{"formula": "Cd1 Se1 Sn1 Te3 Tl2", "sg": "Cm, #8", "xc": "PET-MAD-S 1.6 (machine-learned potential)", "wavenumber of the lowest-lying optical phonon at the Brillouin zone centre (negative if imaginary) [cm^-1]": 25.66}
{"formula": "beta-gallium selenide", "case": "+2% biaxial strain in the (10-10) plane, other dimensions held", "xc": "rVV10", "elastic strain energy [meV per atom]": 4.363, "mean in-plane stress (negative in compression) [GPa]": 1.273}
{"formula": "Ba2 La1 Nb1 O6", "sg": "I4/m, #87", "case": "+1.6% uniaxial strain along [100], other dimensions held", "xc": "PBEsol", "wavenumber of the lowest-lying optical phonon at the Brillouin zone centre (negative if imaginary) [cm^-1]": -68.10}
{"formula": "Sn2Cd3SeTe4", "sg": "R-3m", "xc": "r2SCAN+rVV10", "ΔEf [eV atom⁻¹]": -0.4}
{"formula": "I4 K1 Rb2 Tl1", "sg": "P2/m, #10", "case": "-1.2% uniaxial strain along [100]", "xc": "LMBJ", "calculated lowest direct bandgap [eV]": 4.606}
{"formula": "Mo3 S6 Te2 W1", "sg": "P3m1, #156", "xc": "r2SCAN", "remark": "doubtful: it includes the strain energy of another functional's geometry", "ΔEf [eV atom⁻¹]": -0.7}
{"formula": "Ga2Al2AsP2Sb", "sg": "Cmm2", "xc": "PET-OMAD-S (machine-learned potential)", "cell volume per atom [Å^3/atom]": 23}
{"formula": "Mg6 S2 Se1 Te3", "sg": "P1, #1", "xc": "HISS", "me* [mₑ]": 0.22}
{"formula": "Al1 In3 P3 Sb1", "sg": "Pm, #6", "xc": "TASK", "me* [mₑ]": 0.20}
{"formula": "Br1 Cl1 Nb1", "sg": "P3m1, #156", "xc": "rVV10", "remark": "doubtful: the cells may be in different spin or electronic states, so their differences needn't come from the stated change", "cell volume per atom [Å^3/atom]": 22}
{"formula": "WRu3In2", "sg": "P4/mmm", "xc": "PET-OMat-S (machine-learned potential)", "ΔEf [eV atom⁻¹]": 0.0}
{"formula": "Cd1 Pb1 Se3 Sn1", "sg": "P3m1, #156", "xc": "MVS", "hole effective mass (harmonic mean over directions) [mₑ]": 0.399}
{"formula": "GaSb (gallium antimonide)", "case": "+2% biaxial strain in the (001) plane", "xc": "M06-SX", "calculated lowest direct bandgap [eV]": 0.707, "elastic strain energy [meV per atom]": 5.710, "mean in-plane stress (negative in compression) [GPa]": 1.683, "observed": "unstrained GaSb (F-43m): band gap = 0.73 eV (298 K)"}
{"formula": "Al1 Cu1 O8 W2", "sg": "C2/c, #15", "xc": "HSEsol", "cell volume per atom [Å^3/atom]": 10}
{"formula": "As1 Co4 P3 S3 Se1", "sg": "R3, #146", "xc": "HSE06", "calculated electronic band gap [eV]": 1.8}
{"formula": "CaMnCr4Se8", "sg": "F-43m", "xc": "HLE16", "net spin moment [μ_B/atom]": 1.2}
{"formula": "As1 Au1 C2 Hf4", "sg": "P-6m2, #187", "xc": "LDA", "near-Fermi-level density of states (DOS, window half-width ≈ 0.2 eV) [states/eV per atom]": 0.443}
{"formula": "Ge1 Nb1 Si3 Ti1", "sg": "C2, #5", "xc": "r2SCAN", "cell volume per atom [Å^3/atom]": 15}
{"formula": "Ir2 La1 Nb1 Ta1", "sg": "F222, #22", "xc": "MACE-MPA-0 (machine-learned potential)", "cell volume per atom [Å^3/atom]": 21}
{"formula": "In3GaP3Sb", "sg": "Pmm2", "xc": "r2SCAN", "remark": "doubtful: the gap is so narrow that the bands may be inverted", "me* [mₑ]": 0.05}
{"formula": "Sc3CPb", "sg": "Pm-3m", "xc": "WC", "near-Fermi-level density of states (DOS, window half-width ≈ 0.2 eV) [states/eV per atom]": 0.505}
{"formula": "AlScN2", "sg": "C2/m", "xc": "r2SCAN", "wavenumber of the lowest-lying optical phonon at the Brillouin zone centre (negative if imaginary) [cm^-1]": 180.4, "average high-frequency dielectric constant": 7.164, "directionally averaged long-wavelength refractive index": 2.677}
{"formula": "MgSn2S3", "sg": "Immm", "xc": "HSE06", "theoretical density [g/cm3]": 4.410, "average nearest-neighbor distance [angstrom]": 2.709, "lattice parameter a [angstrom]": 3.915, "lattice parameter b [angstrom]": 5.693, "c [angstrom]": 12.09, "average Sn-site bond length (6 nearest neighbors) [angstrom]": 2.892}
{"formula": "Co4HfZrGe4", "sg": "Cmmm", "xc": "HSE06", "longitudinal wave velocity of the polycrystalline aggregate [km s⁻¹]": 5.833, "polycrystalline transverse sound velocity [km s⁻¹]": 3.267, "θD from elastic constants [K]": 447.7}